Ga11Sr4Ge12 [Pm-3n] by r2SCAN -> minimum optical vibrational frequency 23 1/cm, maximum zone-center phonon frequency without the nonanalytic correction 249 1/cm, frequency of Sr vibrating in phase with its periodic images 59 1/cm